{"formula": "orthorhombic La2InTe", "sg": "#47", "xc": "r2SCAN+rVV10", "Bader volume averaged over La sites [Å³]": 26.1, "Bader volume averaged over In sites [Å³]": 42.6, "Bader volume averaged over Te sites [Å³]": 42.7}
{"formula": "rhombohedral Sr3La3MgTe8", "sg": "#166", "xc": "r2SCAN+rVV10", "N(EF) with SOC [per eV per atom]": 0.28}
{"formula": "monoclinic ordered K0.5Na0.5CeSe2", "sg": "#10", "xc": "r2SCAN+rVV10 shifted to the HSE06 gap", "long-wavelength index of refraction": 2.11, "electronic part of the relative permittivity (εel)": 4.44, "refractive index n (λ = 589 nm)": 2.18, "optical birefringence (λ → ∞)": 0.111, "double refraction for 589 nm light": 0.131, "Abbe number Vd": 21}
{"formula": "PrIr3B2", "sg": "P6/mmm", "xc": "r2SCAN", "dNN(Ir–B) [Å]": 2.23, "smallest praseodymium–praseodymium separation d_min [Å]": 3.10}